Calculated properties

crystal & symmetry & case & observed & method & remark & result \\
\hline
Ba₄LaIn₂SnO₁₀ & P4/mmm, tetragonal & - & - & DFT (r2SCAN) & - & formation energy per atom -2.55 eV atom⁻¹ \\
magnesium vanadium oxide (MgV₂O₄) & I4₁/amd, tetragonal & - & - & DFT (r2SCAN) & - & modulus of rigidity 67 GPa; tensile modulus 178 GPa \\
BaThAlP3 & Pnma & elements: metals & - & DFT (r2SCAN) & - & minimum anti-site pair energy 1.54 eV \\
molybdenum trioxide & P2₁2₁2₁, orthorhombic & - & MoO3 (Pnma): optical gap = 3.05 eV & hybrid DFT (HSE06) & - & calculated band gap 3.84 eV \\
Mo₆AsTe₆Br(011̄2) slab & R3̄, rhombohedral & - & - & PET-MAD, on structures that it relaxed and DFT didn't & on (01−12), next to As and Mo & ΔE‡(H₂* dissociation, MLIP//MLIP) 0.23 eV; H₂ dissociation TS energy from a machine-learning potential on structures it optimized -0.17 eV; co-adsorption energy of neighbouring H₂ fragments from a machine-learning interatomic potential at its own optimised geometries -0.24 eV \\
Mg₄TeSe₃ & R3m, rhombohedral & - & - & derived from HSE06, and from the study of doping limits (r2SCAN+rVV10, against HSE06's band edges) & - & Fermi energy range ΔE_F between the two doping limits 3.15 eV \\
LiAlGeSiN4 & I-4 & - & - & DFT (r2SCAN) & - & crystallographic density D_x 3.91 g cm⁻³; formation energy with respect to competing phases 43 meV/atom; atomisation energy per atom 5.13 eV atom⁻¹ \\
GdIn17As6Se36 & P1 & - & - & r2SCAN+rVV10 & - & formation energy per atom -0.56 eV atom⁻¹ \\
Ba3(AsO4)2 & R-3m & - & density = 5.6 g/cm³ (trigonal) & DFT (r2SCAN) & - & crystallographic density D_x 5.57 g cm⁻³; formation energy with respect to competing phases -171 meV/atom; atomisation energy per atom 5.18 eV atom⁻¹ \\
Zn₂₀Si₂₀AsN₃₉ & P1, triclinic & - & - & a fit to the RPA's screening (on r2SCAN's bands) & - & range-separation parameter of the model dielectric function 1.42 Å⁻¹ \\
PbTi14Sn4TcO40 & P-1 & - & - & DFT (r2SCAN) & - & formation energy per atom -2.80 eV atom⁻¹ \\
La2Pt2O5 & P42/m & N on O's site & - & r2SCAN, against HSE06's band edges & - & donor level below the CBM 2.75 eV; dopant acceptor level above the VBM 1.52 eV; deepest defect transition level, from the nearer of the VBM and CBM 1.52 eV \\
vanadium molybdenum carbide (VMoC) & P2₁/c, monoclinic & - & - & DFT (r2SCAN) & - & volume per atom 11.6 Å³ per atom \\
KNa3Ga4Te8 & P21 & (11-1) surface, against: water & - & G₀W₀@r2SCAN, with the vacuum from r2SCAN & from the mean of two faces 1.2 eV apart; about 0.3 eV more on a face of like energy & G₀W₀ ionisation potential (IP) 6.12 eV; G0W0 electron affinity 3.38 eV \\
lutetium chromium oxide (Lu₂CrO₆) & P2₁/m, monoclinic & - & - & r2SCAN+U & - & formation energy per atom -2.98 eV atom⁻¹ \\
Rb2TlAsO3 & P213 & - & - & DFT (r2SCAN) & - & formation energy per atom -1.50 eV atom⁻¹ \\
silver tin phosphide (Ag₃Sn₅P₆) & I4̄3m, cubic & - & - & r2SCANh & - & calculated minimum direct band gap 1.18 eV; crystallographic density D_x 5.63 g cm⁻³; formation energy with respect to competing phases 20 meV/atom \\
Rb₂K₂OCl₂ & I4/mmm, tetragonal & - & - & r2SCAN+rVV10 & - & modulus of rigidity 9 GPa; tensile modulus 24 GPa \\
4H-tin disulfide & - & - & - & HSE06+D3 & - & total magnetic moment per atom 0.00 μB per atom \\
wurtzite AlAs & P63mc & (10-10) surface, slab: large & - & the study of adsorption in HSE06+D4 (starting from r2SCAN's structures) & - & CO adsorption energy (HSE06+D4) -0.62 eV \\
nickel zinc arsenide (NiZnAs) & P4̄2m, tetragonal & - & - & DFT (r2SCAN) & - & crystallographic density D_x 7.53 g cm⁻³; formation energy with respect to competing phases 68 meV/atom; atomisation energy per atom 3.19 eV atom⁻¹; density of states at the Fermi level 0.35 per eV per atom \\
KLi8Ba15Sc8Si16 & P1 & - & - & r2SCAN+rVV10 & - & formation energy per atom -0.53 eV atom⁻¹ \\
KNa2LaPd6B2 & P6/mmm & - & - & DFT (r2SCAN) & - & bulk modulus B_0 66 GPa \\
Pd₂Cu intermetallic & P3̄m1, trigonal & (0001) slab, slab: large & - & the study of adsorption in BEEF-vdW (on RPBE's structures) & - & standard deviation of the oxygen adsorption energy over the BEEF-vdW ensemble 0.23 eV; Bayesian error estimate for the OH adsorption energy (BEEF-vdW) 0.19 eV; BEEF-vdW ensemble spread of the difference between the O* and OH* binding energies 0.15 eV \\